[harmonic transition-state theory on rev-vdW-DF2] the reaction Al(C2H5)2Cl* → Al(C2H5)2* + Cl* on Al/Sc-terminated Al3Sc(111) (remark: this method missed its lab check on barriers; no saddle was found on the path): base-10 logarithm of the forward reaction rate constant in s⁻¹ at 200 °C = 11.8, base-10 logarithm of the forward reaction rate constant in s⁻¹ at 300 °C = 12.1, base-10 logarithm of the forward reaction rate constant in s⁻¹ at 400 °C = 12.3, log10(k_rev/s⁻¹) at 300 °C, per site at unit coverages = 11.5, log10 of the reactive sticking probability at 300 °C = 0.0
[ωB97X-D3(BJ)] saddle point for the gas-phase MoCl5 + H2O2 → Mo(OOH)Cl4 + HCl protonolysis reaction, doublet path: magnitude of ν_imag = 835 1/cm, net charge of the first reactant fragment from Hirshfeld population analysis = 0.03 e, net unpaired spin population on the atoms from the first reactant = 1.00
[LAK + Landauer transport] asymmetric 40.5° grain boundary (5 -14 3)/(-5 -13 6) (Σ23) in fluorite CoSi2 (remark: the same calculation in r2SCAN missed its lab check on pure metals' clean boundaries; a lower structure may exist; may depend on the cell's size): specific resistance = 2.49 fΩ m², mean electron reflectance with the (5 -14 3) grain as the incident side = 66.3 %, mean electron reflectance with the (-5 -13 6) grain as the incident side = 66.8 %, area-normalised Landauer conductance, G/A = 0.2667 ×10¹⁵ S/m²
[PBEsol on HSE06 geometries] model structure 3 for the SiO2-on-Si(001) system, Si vacancy (charge 0; 4.8 Å into the Si from the interface; nearest its centre are Si at 2.0 Å, Si at 2.0 Å and Si at 2.0 Å) in a stack (remark: atoms' shifts narrowly missed their lab check; one small model of the interface): defect-induced Si 2p XPS binding energy shift in the initial-state approximation, averaged over the 2 atoms forming the lower-valued of 2 sets located 2.0 Å from the center of the defect = 0.36 eV, defect-induced initial-state Si 2p binding-energy shift for one atom 2.0 Å from the defect center (higher-valued of 2 site types at that distance) = 0.63 eV, defect-induced Si 2p BE shift in the initial-state approximation (one atom, 2.1 Å from the defect center) = 0.51 eV, mean initial-state Si 2p core-level shift (CLS) in binding energy due to the defect for 2 atoms at 3.4 Å from its centre = 0.30 eV, defect-induced Si 2p BE shift in the initial-state approximation (one atom, 3.5 Å from the defect center) = 0.25 eV, defect-induced Si 2p BE shift in the initial-state approximation (one atom, 3.6 Å from the defect center) = 0.25 eV
[rev-vdW-DF2] the reaction Mo(PF3)4* → Mo(PF3)3* + PF3* on Mo(110) (remark: an earlier saddle may be higher): d_TS(Mo-F), breaking bond = 2.69 Å, abs(ν_imag) at the TS, rigid slab = 44 1/cm, net charge on the adsorbate at the saddle point (Bader partitioning) = -1.06 e, zero-point energy contribution to the forward activation barrier = 0.00 eV
[r²SCAN on PBEsol geometries] AlMo3 [No. 223], vacancies created by randomly removing Mo atoms, 3.1 per 100 lattice sites, or 4% of the Mo sites: approximate percentage of the projected density of states at E_F on Al atoms = 1 %, approximate percentage of the projected density of states at E_F on Mo atoms = 99 %
[PBEsol + Boltzmann transport with a constant relaxation time] Li3Sn4Zn2 [No. 194], r2SCAN structure (remark: the same calculation in r2SCAN missed its lab check on Hall coefficients for a constant mean free path): ordinary low-field Hall coefficient R_H for B ∥ a at 295 K (negative for electrons) = 15.9 ×10⁻¹⁰ m³/C, initial slope dρ_H/dB of the ordinary Hall resistivity at 295 K for B ∥ c (negative if electron-like) = 13.8 ×10⁻¹⁰ m³/C, direction-averaged ordinary low-field Hall coefficient R_H at 295 K (negative for electrons) = 15.2 ×10⁻¹⁰ m³/C
[r²SCAN molecular dynamics] alumina (Al2O3), oxygen recoil atom, corundum structure, bonded to 4 Al, 190-atom cell at 0 K, kicked about 3° off the line of one of its bonds, towards that neighbour, 3° from pointing at a bonded neighbour, 120° from the c axis, on a line that passes 0.1 Å from the Al atom 1.9 Å ahead (remark: this method missed its lab check in oxides; from the kinematics of one head-on collision with a free atom): threshold H ion energy for any lasting displacement damage = 184 eV, threshold He ion energy for any lasting displacement damage = 64.0 eV, threshold B ion energy for any lasting displacement damage = 42.6 eV, threshold F ion energy for any lasting displacement damage = 41.3 eV, threshold Ar ion energy for any lasting displacement damage = 50.2 eV, threshold As ion energy for any lasting displacement damage = 70.7 eV
[scalar-relativistic PBE0] isolated neutral K–Ba diatomic system, lowest electronic state found, relative to the separate atoms (remark: not checked against measurements): V(r = 0.6 Å) = 1029.7 eV, V(r = 0.7 Å) = 624.0 eV, V(r = 0.8 Å) = 404.7 eV, V(r = 0.9 Å) = 275.4 eV, V(r = 1 Å) = 191.7 eV, V(r = 1.1 Å) = 133.1 eV
[r²SCAN with HSE06 band edges] hafnium oxide (HfO2) [No. 29], Cr at an interstitial site (remark: a lower state may be missing; a charge may not be stable; such peaks were too low in GaN): emission peak energy for radiative hole capture in charge state +2 = 2.55 eV
[CCSD(T)//ωB97X-D3(BJ)] the gas-phase dissociative electron attachment e⁻ + CF2Br2 → CF2Br + Br⁻ (remark: not checked against measurements): thermochemical threshold E_th(0 K) = -0.54 eV
[r²SCAN] wurtzite AlN with Be on 12.5% of the cation sites and Zr on 12.5% of the cation sites, stress-free, one quasi-random Al36Be6Zr6N48 cell (remark: not checked against measurements): lattice parameter a = 3.160 Å, cell parameter c = 4.937 Å
[transition-state theory on r²SCAN+rVV10] α-cristobalite SiO2(101) surface with a single-silanol density of 4.9 nm⁻², reaction OH* + EtSH → SEt* + H2O (surface group's replacement), 1.63 nm² cell (remark: not checked against measurements): log10 of the rate in s⁻¹ per unoccupied site for gas-phase reactant at 1 Torr crossing the barrier at 100 °C = -12.9, log10 of the rate in s⁻¹ per unoccupied site for gas-phase reactant at 1 Torr crossing the barrier at 200 °C = -10.1, log10 of the rate in s⁻¹ per unoccupied site for gas-phase reactant at 1 Torr crossing the barrier at 300 °C = -8.2, log10 of the rate in s⁻¹ per unoccupied site for gas-phase reactant at 1 Torr crossing the barrier at 400 °C = -6.9, log10 of the rate coefficient in s⁻¹ for crossing the barrier out of the adsorbed state at 100 °C = -8.8, log10 of the rate coefficient in s⁻¹ for crossing the barrier out of the adsorbed state at 200 °C = -4.4
[r²SCAN] amorphous InGaZnO4, H atom (neighbours Zn at 1.74 Å (which has 4 O), In at 2.12 Å (4 O); nearest O at 2.25 and 2.40 Å; H at 2.13 Å) with the most spin in its sphere at an O vacancy holding two H (charge +1; as two H on metals; the missing O was bonded to 2 In, 1 Ga and 1 Zn; nearest metals In at 2.1 Å, Zn at 2.2 Å, Ga at 2.3 Å, In at 2.7 Å and Zn at 3.1 Å) (remark: a learned potential made the glass; the structure isn't a minimum in HSE06; this form is never the stable one in HSE06): s-orbital spin population in the atom's PAW sphere = 0.222 electrons
[ωB97X-D3(BJ)] gas-phase Ta(CH3)3Cl2 + BH3 ligand-exchange product complex before dissociation into TaH(CH3)2Cl2 and BH2CH3, singlet: boron–carbon distance for the bond that the reaction forms = 1.57 Å, Mayer bond order (MBO) of the B–C bond created during the reaction = 1.27
[r²SCAN] a-InGaO (In:Ga = 2:1), Ga atom (bonded to 5 O; 3.84 Å from the defect) at an O vacancy (charge 0; the missing O was bonded to 4 In; nearest metals In at 1.9 Å, In at 2.1 Å, In at 2.2 Å, In at 2.6 Å and In at 3.6 Å) (remark: such values missed their lab check; a learned potential made the glass; it may ionize in a larger cell; the sign means little, as η is near 1): ⁷¹Ga quadrupole coupling C_Q (eQV_zz/h) = -7.6 MHz, EFG tensor asymmetry = 0.91